Computed values

## CrCs3Cl7 in P21/c
r2SCAN+U+rVV10 results
mean Bader basin volume (Cs): 37.2 Å³
mean Bader basin volume (Cr): 8.4 Å³
mean Bader basin volume (Cl): 30.8 Å³

## GaIrRhTa in I-4m2
DFT-r2SCAN results
mean Bader basin volume (Ta): 12.3 Å³
mean Bader basin volume (Rh): 16.1 Å³
mean Bader basin volume (Ir): 19.1 Å³
mean Bader basin volume (Ga): 11.8 Å³

## Al3Ag5 in P1
DFT-r2SCAN results
mean Bader basin volume (Ag): 19.0 Å³
mean Bader basin volume (Al): 12.2 Å³

## Pb5Rh4 in Fmmm
DFT-r2SCAN results
mean Bader basin volume (Rh): 18.2 Å³
mean Bader basin volume (Pb): 23.6 Å³

## IrRh2Ca8 in Cm
DFT-r2SCAN results
mean Bader basin volume (Ca): 19.0 Å³
mean Bader basin volume (Rh): 56.6 Å³
mean Bader basin volume (Ir): 53.0 Å³

## HgCuKS2 in P2/c
r2SCAN+rVV10 results
mean Bader basin volume (K): 21.1 Å³
mean Bader basin volume (Cu): 17.1 Å³
mean Bader basin volume (Hg): 22.9 Å³
mean Bader basin volume (S): 30.2 Å³

## 1,4-dichlorobenzene (C6H4Cl2) in P21/c
r2SCAN+rVV10 results
mean Bader basin volume (C): 10.3 Å³
mean Bader basin volume (H): 6.2 Å³
mean Bader basin volume (Cl): 29.7 Å³

## Co5Ti4Y in P4/mmm
DFT-r2SCAN results
mean Bader basin volume (Y): 15.0 Å³
mean Bader basin volume (Ti): 10.0 Å³
mean Bader basin volume (Co): 17.7 Å³

## NbIrCuAl in F-43m
DFT-r2SCAN results
mean Bader basin volume (Nb): 12.9 Å³
mean Bader basin volume (Ir): 25.8 Å³
mean Bader basin volume (Cu): 13.2 Å³
mean Bader basin volume (Al): 6.6 Å³

## Al4Au2Ca in Pnma
DFT-r2SCAN results
mean Bader basin volume (Ca): 13.2 Å³
mean Bader basin volume (Au): 36.2 Å³
mean Bader basin volume (Al): 10.9 Å³

## RuRb3Cl7 in P4/mbm
r2SCAN+rVV10 results
mean Bader basin volume (Rb): 28.5 Å³
mean Bader basin volume (Ru): 12.3 Å³
mean Bader basin volume (Cl): 31.3 Å³

## Ca2Au6In3 in Cmmm
DFT-r2SCAN results
mean Bader basin volume (Ca): 13.2 Å³
mean Bader basin volume (Au): 26.2 Å³
mean Bader basin volume (In): 21.7 Å³

## Cu3Ge in I4/mmm
DFT-r2SCAN results
mean Bader basin volume (Cu): 11.5 Å³
mean Bader basin volume (Ge): 14.9 Å³

## Y5TeSe5 in C2/m
r2SCAN+rVV10 results
mean Bader basin volume (Y): 15.9 Å³
mean Bader basin volume (Te): 37.2 Å³
mean Bader basin volume (Se): 35.1 Å³

## PdCrBaAs2 in I-4m2
DFT-r2SCAN results
mean Bader basin volume (Ba): 26.9 Å³
mean Bader basin volume (Cr): 13.0 Å³
mean Bader basin volume (Pd): 20.2 Å³
mean Bader basin volume (As): 26.2 Å³

## C20H18CdN2O10 in P-1
r2SCAN+rVV10 results
mean Bader basin volume (N): 14.1 Å³
mean Bader basin volume (H): 4.5 Å³
mean Bader basin volume (Cd): 14.8 Å³
mean Bader basin volume (C): 9.3 Å³
mean Bader basin volume (O): 17.6 Å³

## Nb2Sr4O9 in P1
DFT-r2SCAN results
mean Bader basin volume (Sr): 16.7 Å³
mean Bader basin volume (Nb): 9.1 Å³
mean Bader basin volume (O): 14.5 Å³

## Zr5K4O12 in P-3m1
DFT-r2SCAN results
mean Bader basin volume (K): 18.1 Å³
mean Bader basin volume (Zr): 10.7 Å³
mean Bader basin volume (O): 15.2 Å³

## C7H5BiMoO2 in C2/c
r2SCAN+rVV10 results
mean Bader basin volume (Mo): 14.4 Å³
mean Bader basin volume (H): 6.3 Å³
mean Bader basin volume (C): 10.3 Å³
mean Bader basin volume (Bi): 40.9 Å³
mean Bader basin volume (O): 19.2 Å³

## C12H15ClN4O8 in P-1
r2SCAN+rVV10 results
mean Bader basin volume (C): 8.3 Å³
mean Bader basin volume (H): 5.2 Å³
mean Bader basin volume (O): 15.2 Å³
mean Bader basin volume (N): 7.4 Å³
mean Bader basin volume (Cl): 28.4 Å³

## W2Sc4Ge3C3 in C2/c
DFT-r2SCAN results
mean Bader basin volume (Sc): 10.2 Å³
mean Bader basin volume (W): 15.0 Å³
mean Bader basin volume (Ge): 22.8 Å³
mean Bader basin volume (C): 13.3 Å³

## Rh6TaTi5 in Immm
DFT-r2SCAN results
mean Bader basin volume (Ti): 9.4 Å³
mean Bader basin volume (Ta): 15.3 Å³
mean Bader basin volume (Rh): 19.2 Å³

## Pd4VZr2As4 in Pm
DFT-r2SCAN results
mean Bader basin volume (Zr): 13.8 Å³
mean Bader basin volume (V): 11.4 Å³
mean Bader basin volume (Pd): 18.0 Å³
mean Bader basin volume (As): 20.4 Å³

## GdYO2 in R-3m
DFT-r2SCAN results
mean Bader basin volume (Gd): 28.2 Å³
mean Bader basin volume (Y): 13.1 Å³
mean Bader basin volume (O): 15.8 Å³

## C8H16CuIN4S2 in C2/c
r2SCAN+rVV10 results
mean Bader basin volume (N): 12.8 Å³
mean Bader basin volume (H): 6.0 Å³
mean Bader basin volume (Cu): 17.4 Å³
mean Bader basin volume (C): 8.3 Å³
mean Bader basin volume (S): 27.7 Å³
mean Bader basin volume (I): 47.1 Å³

## Sc2GeAs in Cmcm
DFT-r2SCAN results
mean Bader basin volume (Sc): 11.5 Å³
mean Bader basin volume (Ge): 26.3 Å³
mean Bader basin volume (As): 30.4 Å³

## Sc4In2O in I4/mmm
DFT-r2SCAN results
mean Bader basin volume (Sc): 12.7 Å³
mean Bader basin volume (In): 39.9 Å³
mean Bader basin volume (O): 12.4 Å³

## VTi4N in Cmc21
DFT-r2SCAN results
mean Bader basin volume (Ti): 13.5 Å³
mean Bader basin volume (V): 21.9 Å³
mean Bader basin volume (N): 11.6 Å³

## CoGa2O4 in Imma
r2SCAN+U results
mean Bader basin volume (Co): 8.5 Å³
mean Bader basin volume (Ga): 7.9 Å³
mean Bader basin volume (O): 11.9 Å³

## perovskite MnNdO3
r2SCAN+U results
mean Bader basin volume (Nd): 15.8 Å³
mean Bader basin volume (Mn): 7.7 Å³
mean Bader basin volume (O): 12.3 Å³

## Tl3PuSb2Se6 in C2/m
r2SCAN+rVV10 results
mean Bader basin volume (Tl): 30.5 Å³
mean Bader basin volume (Pu): 21.9 Å³
mean Bader basin volume (Sb): 22.4 Å³
mean Bader basin volume (Se): 31.3 Å³

## K4B2O5 in C2/c
DFT-r2SCAN results
mean Bader basin volume (K): 18.9 Å³
mean Bader basin volume (B): 1.8 Å³
mean Bader basin volume (O): 17.7 Å³